[r2SCAN+rVV10] CsNaCoI4 in Pnma: density = 4.05 g/cm^3, decomposition energy (negative if stable) = 33 meV/atom, crystal binding energy relative to isolated atoms = 2.84 eV/atom